{"compound": "unsupported 6-cation-layer HfO2 (100) slab cleaved from the monoclinic P21/c phase", "system": "with 1 NH3 taken up on each face per 27 Å² cell", "method": "one-shot HSE06 on r2SCAN+rVV10 orbitals and geometries", "remark": "not checked against measurements; sensitive to the arrangement of H; the k-mesh can miss a band edge", "electron affinity measured from the bulk EC to the mean of the two surface vacuum levels [eV]": 0.83}
{"compound": "vacuum-separated ZrO2 (001) slab containing 6 cation planes and constructed from the tetragonal structure (space group P42/nmc)", "system": "indexed on a 3.6 × 3.6 × 5.2 Å cell, bare", "method": "HSE06 on r2SCAN+rVV10 geometries", "remark": "not checked against measurements; the k-mesh can miss a band edge", "electron affinity measured from the bulk EC to the mean of the two surface vacuum levels [eV]": 3.15}